DFT results

r²SCAN+rVV10 run on Mg_Ga–O_N pair at the 180° (101̄0) domain wall in wurtzite GaN, the zigzag inversion boundary IDB*, charge 0, defect at (0.333, 0.667, 0) and (-0.333, 0.333, 0) of the non-polar parent's cell, one defect per 99 Å² of wall finished: shortest bond distance around O in the more stable domain = 1.98 angstrom, Bader charge of O in its preferred domain = -1.42 e
r²SCAN+rVV10 run on O_N substitutional defect at the 180° DW on (101̄0) in wz-AlN, the zigzag inversion boundary IDB*, at +4% biaxial strain across the polar axis, charge +1, one defect per 94 Å² of wall finished: minimum O bond length at the lowest-energy domain-wall site = 1.98 angstrom, Bader charge on O at the lowest-energy domain-wall site = -1.79 e, shortest bond distance around O in the more stable domain = 1.95 angstrom, Bader charge of O in its preferred domain = -1.79 e
r²SCAN+rVV10 run on O_N substitutional defect at the 180° DW on (101̄0) in wz-GaN, the zigzag inversion boundary IDB*, charge +1, one defect per 99 Å² of wall finished: minimum O bond length at the lowest-energy domain-wall site = 1.99 angstrom, Bader charge on O at the lowest-energy domain-wall site = -1.36 e, shortest bond distance around O in the more stable domain = 2.02 angstrom, Bader charge of O in its preferred domain = -1.35 e